Calculated properties

crystal & symmetry & system & functional & remark & result \\
\hline
atomic N adsorbed on Ni/Si-terminated NiSi(010) (axes b < a < c) & - & - & rev-vdW-DF2 & this method missed its lab check & formation energy (against NH3(g) and H2(g)) -0.20 eV \\
pristine Cu(111) & - & reaction [C6H6N]* + Hf(MeCp)2Me(OMe) → Me* + [C6H6N]Hf(MeCp)2(OMe) (Hf(MeCp)2Me(OMe) = methoxo(methyl)bis(methylcyclopentadienyl)hafnium) at a full inhibitor layer of aniline (bound by aniline → C6H6N* + ½ H2; 5.4 per nm²), 1.48 nm² surface unit cell & optB88-vdW//r²SCAN+rVV10 & not checked against measurements; a surface atom is drawn up, over an unknown barrier; an inhibitor lifts off the surface, over an unknown barrier; from a constrained structure, not a true saddle; its electronic state is in doubt & transition-state energy (relative to the separated reactants) 1.62 eV; activation barrier (from the adsorbed state) 2.44 eV \\
OH-terminated amorphous TiO$_{2}$ (4.1 OH nm⁻²) & - & reaction O-H* + TiCl4 → O-TiCl3* + HCl at a full inhibitor layer of acetic acid (bound by AcOH + OH* → C2H3O2* + H2O; 4.1 per nm²), less one molecule per cell,, 1.46 nm² surface unit cell & HSE06-D3(BJ)//r²SCAN+rVV10 & not checked against measurements; one patch of a glass that a learned potential made & transition-state energy (relative to the separated reactants) -0.61 eV; activation barrier (from the adsorbed state) 0.36 eV; shift of the transition-state energy by the inhibitor (inhibited less uninhibited surface, each at its best site) 0.68 eV; reaction energy (from the separated reactants to the adsorbed products) -1.05 eV; reaction energy (from the separated reactants to the separated products) -0.69 eV \\
gaseous Si(OSiH3)3(NHC6H5) & - & - & ωB97X-D3(BJ) & - & dipole moment 1.38 D \\
reaction Al(hfac)(CH3)* → Al(CH3)* + hfac* on Ru(0001) & - & hfac: hexafluoroacetylacetonate & rev-vdW-DF2 & - & Al-O distance in the transition state (breaking bond) 2.82 Å; magnitude of the transition state's imaginary frequency (rigid slab) 34 cm-1; net Bader charge on the adsorbate in the transition state -0.36 e; zero-point correction to the forward barrier -0.05 eV \\
W-for-Ga substitution near the interface of a-SiO$_{2}$ capping a-InGaZnO$_{4}$ (model 2) & - & depth in a-InGaZnO$_{4}$ = 4.0 Å, relative to interface 1 & r²SCAN & one site in one model; shallow levels aren't counted; includes a wider rearrangement of the stack & stable charge across the gap of amorphous InGaZnO4 3 e \\
surface reaction WF$_{3}$_ads → WF$_{2}$_ads + F_ads on single-crystal W(110) & - & - & rev-vdW-DF2 & - & W-F distance in the transition state (breaking bond) 2.92 Å; magnitude of the transition state's imaginary frequency (rigid slab) 125 cm-1; net Bader charge on the adsorbate in the transition state -0.95 e; zero-point correction to the forward barrier -0.02 eV \\
gaseous InMe2(AsH3)⁻ & - & singlet, anion of: (arsine)dimethylindium & ωB97X-D3(BJ) & - & Hirshfeld charge on the In atom -0.15 e; Hirshfeld charge on each methyl ligand -0.41 e; Hirshfeld charge on the arsine ligand -0.03 e \\
gas-phase reaction Ru(mmp)2 → Ru(mmp) + mmp & - & mmp: 1-methoxy-2-methyl-2-propoxo & a collision-limit estimate on r²SCAN-D4//PBE0-D3(BJ) & not checked against measurements & log10 of an upper bound on the high-pressure rate constant in s⁻¹ (200 °C) -24.6; log10 of an upper bound on the high-pressure rate constant in s⁻¹ (300 °C) -16.5; log10 of an upper bound on the high-pressure rate constant in s⁻¹ (400 °C) -10.7 \\
polar orthorhombic (Pca21) ZrO2 with Y on 12.5% of the cation sites and compensating vacancies on 3.12% of the O sites, with the dopants filling adjacent cation planes in turn, normal to the polar phase's a axis & - & stress-free, Zr28Y4O62 cell & GGA-PBEsol & the polar phase is strongly distorted & lattice constant a 5.241 Å; lattice constant b 5.103 Å; lattice constant c 5.107 Å \\
isolated neutral Cs–Cs atom pair & - & lowest-lying state found, unrestricted orbitals & scalar-relativistic CCSD(T) & unlike r2SCAN's & net number of unpaired spins (0.9 Å apart) 2 \\
amorphous In-Ga-Zn oxide (In:Ga:Zn = 10:1:1) & - & O atom (bonded to 3 In and 1 Ga; 3.84 Å from the defect) at interstitial H (charge -1; as a hydroxyl; nearest metals In at 2.6 Å, In at 2.6 Å, In at 2.6 Å, In at 2.7 Å and In at 3.4 Å) & LAK on r²SCAN geometries & such values missed their lab check; a learned potential made the glass; it may ionize in a larger cell; metals trap two of the electrons, and in HSE06 such forms are almost never as stable as charge +1 & quadrupole coupling C_Q of ¹⁷O 2.26 MHz \\
one Al atom on a free-standing trigonal-prismatic (1H) WS$_{2}$ monolayer missing two adjacent S atoms from its upper face & - & adatom arriving from the upper side, at its relaxed position, 79-atom periodic layer & r²SCAN+rVV10 & - & highest filled level relative to the vacuum (on the atom's side) -5.49 eV; lowest empty level relative to the vacuum (on the atom's side) -4.84 eV \\
amorphous In-Ga mixed oxide with a molar In-to-Ga ratio of 1:2 & - & O atom (neighbours Ga at 1.89 Å (which has 4 O), Ga at 1.90 Å (5 O), In at 2.11 Å (5 O); 2.44 Å from the defect) at interstitial H (charge 0; as H on metal; nearest metals Ga at 2.1 Å, Ga at 2.5 Å, In at 2.5 Å, Ga at 2.6 Å and Ga at 3.1 Å) & LAK on r²SCAN geometries & a learned potential made the glass; this form is never the stable one in HSE06 & net s spin on the atom (in its PAW sphere) 0.003 electrons; net p spin on the atom (in its PAW sphere) 0.062 electrons \\
bare Mo(110) versus amorphous Si3N4 with 4.3 F and 4.3 NH per nm² & - & initial uptake of MoCl5 with no inhibitor, p$_{precursor}$ = 10 Pa & transition-state theory on rev-vdW-DF2//r²SCAN+rVV10 (no better than guessing on published processes) & this method missed its lab check on sticking probabilities; first steps on ideal surfaces, not a film's selectivity; one patch of a glass that a learned potential made; the limits are for a further step that takes 1 s or no time; the slab has a lower form; this approach missed its lab check on selectivity; uptake on Mo(110) may be too high & lower limit of log10 of the uptake rate on Mo(110) over that on fluorinated Si3N4 (250 °C) 1.5; lower limit of log10 of the uptake rate on Mo(110) over that on fluorinated Si3N4 (400 °C) 2.2; lower limit of log10 of the uptake rate on Mo(110) over that on fluorinated Si3N4 (550 °C) 2.5; upper limit of log10 of the uptake rate on Mo(110) over that on fluorinated Si3N4 (250 °C) 4.8; upper limit of log10 of the uptake rate on Mo(110) over that on fluorinated Si3N4 (400 °C) 4.7; upper limit of log10 of the uptake rate on Mo(110) over that on fluorinated Si3N4 (550 °C) 4.6 \\
diamond-cubic Ge & Fd-3m & interstitial Ca, in the lowest form on its migration path & r²SCAN & this method missed its lab check & isotropic principal value of the elastic dipole (positive if it expands the crystal) (charge +2, Fermi level at the valence band top) 13.8 eV \\